Simulation summary

CrRh$_3$ (Pm-3m, #221), +1% (001) biaxial strain by MACE-MPA-0 (machine-learned potential) → E(ε) − E(0) 3.842 meV atom⁻¹, direction-averaged in-plane stress σ$_{ip}$ (positive for tension) 4.342 GPa
Al$_8$C$_2$S$_7$O (Cm, #8), biaxially strained by +1.5% in the (010) plane, cell otherwise fixed by MACE-MPA-0 (machine-learned potential) → E(ε) − E(0) 3.627 meV atom⁻¹, direction-averaged in-plane stress σ$_{ip}$ (positive for tension) 1.976 GPa
O'3-NaNiO$_2$ (C2/m, #12), +1.5% (001) biaxial strain by MACE-MPA-0 (machine-learned potential) → E(ε) − E(0) 4.418 meV atom⁻¹, direction-averaged in-plane stress σ$_{ip}$ (positive for tension) 4.452 GPa
Ba$_3$Zn$_2$Sn$_4$ (C2/m, #12), +1% (001) biaxial strain by SevenNet-l3i5 (machine-learned potential) → E(ε) − E(0) 1.147 meV atom⁻¹, direction-averaged in-plane stress σ$_{ip}$ (positive for tension) 0.540 GPa